We ran transition-state theory on ωB97M-V//r2SCAN+rVV10 on tricarbonyl(cycloheptatriene)molybdenum adsorbed on a full inhibitor layer of butylphosphonic acid (bound by BuPO3H2 + OH* → PC4H10O3* + H2O; 3.4 per nm²), less one molecule per cell, on OH-terminated amorphous SiO2 (4.1 OH nm⁻²) (10 Pa gas pressure, 1.45 nm² cell) (remark: not checked against measurements; one patch of a glass that a learned potential made; the slab has a lower form; with estimated vibrations) and found that its log10(θ) at adsorption-desorption equilibrium for the intact molecule, 250 °C, reactions ignored is -7.4.